V on Al's site in NaAlSiO4 (space group Pca21) (site 4a at 0.22 0.55 -0.0) was studied in r2SCAN with HSE06 band edges, where its free-to-bound emission linewidth at 300 K (hole capture in charge state 0) equals 0.86 eV.

Within r2SCAN with HSE06 band edges, interstitial oxygen (O_{i}) in strontium gallate (space group P2_1/c, monoclinic) (remark: further charges may be stable) is found to have a free-to-bound emission linewidth at 300 K (hole capture in charge state -2) of 0.66 eV.

Within r2SCAN with HSE06 band edges, Li on Sr's site in Sr2MgMoO6 (space group I4/m) is found to have a spectral width of the emission at T = 300 K (e⁻ capture, initial q = 0) of 0.65 eV.

A niobium-on-gallium antisite (Nb_{Ga}) in Ba2GaNbO6 (space group Fm-3m, cubic) was studied in r2SCAN with HSE06 band edges (remark: further charges may be stable), where its free-to-bound emission linewidth at 300 K (hole capture in charge state +1) equals 0.62 eV.

V on Mg's site in MgTi2O2(PO4)2 (space group P21/c) was studied in r2SCAN with HSE06 band edges (remark: further charges may be stable), where its spectral width of the emission at T = 300 K (e⁻ capture, initial q = +2) equals 0.68 eV.

Within r2SCAN with HSE06 band edges, a vanadium substitutional on magnesium in BiMg2O2(PO4) (space group Pnma, orthorhombic) (4c (0.41, 0.25, 0.8)) is found to have a spectral width of the emission at T = 300 K (e⁻ capture, initial q = +2) of 0.75 eV.

Within r2SCAN with HSE06 band edges, a nitrogen substitutional on oxygen (N_{O}) in ordered Sr0.8Ca0.2O (space group I4/m, tetragonal) (Wyckoff position 2b at (0, 0, 0.5)) is found to have a free-to-bound emission linewidth at 300 K (hole capture in charge state -1) of 0.56 eV.

Within r2SCAN with HSE06 band edges, W on Ta's site in Li5TaO5 (space group C2/m) is found to have a free-to-bound emission linewidth at 300 K (hole capture in charge state 0) of 0.76 eV.

A niobium substitutional on zirconium (Nb_{Zr}) in CaY2ZrO6 (space group R3, rhombohedral) was studied in r2SCAN with HSE06 band edges, where its free-to-bound emission linewidth at 300 K (hole capture in charge state 0) equals 0.71 eV.

Nb on Ga's site in GaNbO4 (space group C2/m) was studied in r2SCAN with HSE06 band edges (remark: further charges may be stable), where its free-to-bound emission linewidth at 300 K (hole capture in charge state +1) equals 0.56 eV.

Interstitial gallium (Ga_{i}) in ordered Ga0.75Al0.25N (space group Cm, monoclinic) was studied in r2SCAN with HSE06 band edges, where its free-to-bound emission linewidth at 300 K (hole capture in charge state +1) equals 0.56 eV.

Within HSE06 hybrid DFT, N on Al's site in Al7BN8 (space group Cm) (site 4b at 0.26 0.25 0.51) is found to have a spectral width of the emission at T = 300 K (e⁻ capture, initial q = +1) of 0.68 eV.

Interstitial oxygen (O_{i}) in Ba3W2O9 (space group R-3c, rhombohedral) was studied in r2SCAN with HSE06 band edges (remark: further charges may be stable), where its free-to-bound emission linewidth at 300 K (hole capture in charge state -2) equals 0.72 eV.

Within r2SCAN with HSE06 band edges, a tungsten-on-terbium antisite (W_{Tb}) in Tb3WO6(BO3) (space group P6_3, hexagonal) is found to have a free-to-bound emission linewidth at 300 K (hole capture in charge state +2) of 0.71 eV.

A silicon substitutional on nitrogen (Si_{N}) in α-strontium cyanamide (4c (0.42, 0.25, 0.32)) was studied in r2SCAN with HSE06 band edges, where its free-to-bound emission linewidth at 300 K (hole capture in charge state -1) equals 0.57 eV.

A missing nitrogen atom (v_{N}) in hexagonal antiperovskite Ba3SbN was studied in r2SCAN+rVV10 with HSE06 band edges (remark: further charges may be stable), where its spectral width of the emission at T = 300 K (e⁻ capture, initial q = +3) equals 0.35 eV.